At the hybrid DFT (HSE06) level, an As-on-Zr substitution in orthorhombic O2Zr (space group Pca2_1) (using elemental reference phases for the atomic chemical potentials) (remark: a hybrid suits this metal reservoir poorly; not checked against measurements) shows a formation energy with Fermi level in mid gap of 8.19 eV, a most stable charge with Fermi level in mid gap of -1 e, a formation energy with Fermi level at valence band top (charge +1) of 5.87 eV and a formation energy with Fermi level at valence band top (charge -1) of 10.96 eV. According to ωB97X-D3(BJ), the gas-phase reaction MoCl5 + HOSiH2OSiH2OH → Mo(OSiH2OSiH2OH)Cl4 + HCl (second reactant: a molecular model of a pair of neighbouring silanols; surface modeled: silica) (remark: the new group bends back onto the metal, which a surface may not allow) has a reaction entropy at 298 K and 1 bar of -66.2 J/(mol K) and a zero-point contribution to the reaction enthalpy of -6.3 kJ/mol. At the RPBE//rev-vdW-DF2 level, the reaction Al(CH3CH(CH2)CH3)(Me-amd)* → Al(CH3CH(CH2)CH3)* + Me-amd* on Al-terminated θ-CuAl2(001) (Me-amd: N,N'-dimethylacetamidinate) (remark: the saddle has no imaginary mode on a rigid slab; DFT didn't follow the whole path) shows an activation barrier from the adsorbed reactant of 0.74 eV. At the r²SCAN+rVV10 level, the reaction N-H* + Hf(OtBu)4 → N-Hf(OtBu)3* + tBuOH (Hf(OtBu)4 = tetrakis(tert-butoxo)hafnium) on β-Si3N4(0001) with 6.0 OH and 6.0 NH per nm² (1.50 nm² cell) (remark: the slab has a lower form) shows a lower bound on the transition state's imaginary frequency of 1013 cm-1. According to r²SCAN+rVV10, the etch reaction SnF4(s) + 2 Hhfac(g) → SnF2(hfac)2(g) + 2 HF(g) of SnF4(s) (space group I4/mmm) has an overall reaction energy per atom removed of 1.30 eV. According to ωB97M-V/SMD//B3LYP-D4 with no outer waters, aqueous [CrF6]³⁻ (octahedral, quartet) has an intrinsic atomic orbital charge on Cr of 1.64 e, a mean intrinsic atomic orbital charge per F ligand of -0.77 e and a spin population on Cr of 2.83. At the DFT (r2SCAN) level, Cu segregated at the Σ9 (114)[1-10] symmetric tilt grain boundary in fcc Rh (most stable site, solute coverage of 1 atom per 1.23 nm²) shows a shortest Cu-Rh distance from the solute of 2.56 Å, a Bader charge of the Cu solute of 0.21 e and a Voronoi volume of the Cu solute of 13.5 Å³. According to r²SCAN+rVV10, the reaction Hf(NMe2)4 → Hf(NMe2)3* + NMe2* (Hf(NMe2)4 = tetrakis(dimethylamido)hafnium) at a full inhibitor layer of ethanethiol (bound by EtSH → C2H5S* + ½ H2; 6.1 per nm²), less one molecule per cell, on W (110), bare (1.48 nm² of surface per supercell) (remark: an unconfirmed saddle) has a Bader charge of the reacting W atom at the transition state of 0.23 e, a Bader charge of the reacting Hf atom at the transition state of 2.37 e and a Bader charge of the reacting N atom at the transition state of -1.15 e. At the transition-state theory with Eckart tunneling on ωB97M-V//ωB97X-D3(BJ) level, the gas-phase ligand exchange SiH2Cl2 + Al(C2H5)3 → SiHCl2CH2CH3 + AlH(C2H5)2 (remark: not checked against measurements) shows a log10 of the reaction probability per collision (100 °C, high-pressure limit) of -15.1, a log10 of the reaction probability per collision (200 °C, high-pressure limit) of -13.3, a log10 of the reaction probability per collision (300 °C, high-pressure limit) of -12.1 and a log10 of the reaction probability per collision (400 °C, high-pressure limit) of -11.2. At the DFT (r2SCAN) level, a free-standing 1.47 nm diameter [110] nanowire of Al (space group Fm-3m) (30 atoms per repeat) (remark: this method missed its lab check on elements' work functions) shows a work function of 4.22 eV. According to DFT (r2SCAN), the Σ19 (331)[1-10] symmetric tilt grain boundary in fcc Ag (remark: not checked against measurements) has a work of separation to the crystal's plain, relaxed faces of 1.62 J/m² and a work of cleaving the perfect crystal on the boundary's planes of 2.11 J/m². At the PBEsol on r²SCAN geometries level, a single interstitial Cu atom in a-W2C (initially placed in the largest voids and relaxed, averaged over sites) (remark: the same calculation in r2SCAN missed its lab check; a learned potential made the glass; other atoms move most in some hops; the glass settled further at some sites; single hops understate the barrier to diffusion) shows a barrier of the easiest single hop of 2.28 eV and a solution energy at the easiest hop's saddle (against bulk Cu) of 2.90 eV. According to r²SCAN+rVV10, an N atom (bonded to 3 Si, and to Si of the surface) of intact adsorbed trisilylamine on bare NiSi(010), in the setting Pnma, whose b is the shortest axis (coverage 0.89 per nm²) (remark: the thin slab distorts; the surface is metastable, as it has a lower form; partly dissociated, with a bond stretched by over 18%; at best metastable, as a reacted form is lower) has a shortest bond length N-Si of 1.79 Å, a longest bond length N-Si of 1.90 Å, a bond length N-Si (to the surface) of 1.89 Å and a height above the adsorbate-free surface's top heavy atom of 1.8 Å. According to r²SCAN with HSE06 band edges, a Cr interstitial in MgO (remark: a lower state may be missing; less sure for a partly filled d or f shell; an unsure finite-size correction; the host's gap may be too narrow) has a transition level above valence band (+3/+2) of 3.07 eV and a transition level below conduction band (+3/+2) of 3.47 eV. At the r²SCAN+rVV10 level, the reaction HfCl3* → HfCl2* + Cl* (further dissociation; following HfCl4 → HfCl3* + Cl*; the grafted Hf is bonded to three O of the surface) on bare (0001)-oriented α-Al2O3 substrate (slab model with a 1.37 nm² lateral cell) (remark: not checked against measurements; a lower path may exist) shows an activation barrier (from the start of the path) of 2.55 eV and a reverse barrier of 0.94 eV. According to hybrid DFT (HSE06), an Os-on-Hf substitution in monoclinic HfO2 (space group P2_1/c) (total magnetic moment 1 μB for q = +3 and 2 μB for q = +2) (remark: the host also self-traps holes; such barriers missed their lab check, and real ones can be far lower) has a classical capture barrier from the configuration-coordinate curves (hole capture at charge +2) of 0.04 eV and a Marcus capture barrier (hole capture at charge +2) of 0.05 eV.